First-principles data

| Formula | System | Functional | Remark | Eigenvalue of A(²⁹Si) closest to zero [MHz] | ²⁹Si hyperfine parameter A2 (principal values ordered by magnitude) [MHz] | Silicon-29 hyperfine interaction along the principal axis of strongest coupling [MHz] |
|---|---|---|---|---|---|---|
| silicon | substitutional C paired with the C interstitial, charge 0, spin 1, about D2d symmetry, nucleus: Si with 4 Si at 2.35 to 2.36 Å, 9.24 Å from the atom with the most spin, mean of 8 alike | HSE06 | the isotropic part lacks core polarization | -2.88 | -2.98 | -3.23 |
| low quartz (silica) | Mg incorporated on the Si sublattice, charge -1, spin 1/2, about C1 symmetry, nucleus: Si with 4 O at 1.56 to 1.64 Å, 3.65 Å from the atom with the most spin | HSE06 | HSE06, which gave the structure, may spread the hole too far; the isotropic part lacks core polarization | 0.35 | 1.10 | 1.15 |
| 4H-silicon carbide | F interstitial paired with the F interstitial, 4H polytype, charge -1, spin 1/2, about Cs symmetry, nucleus: Si with 4 C at 1.85 to 1.89 Å, 4.36 Å from the atom with the most spin, mean of 2 alike | HSE06 | this charge is never the stable one; the isotropic part lacks core polarization | -15.3 | -15.5 | -21.9 |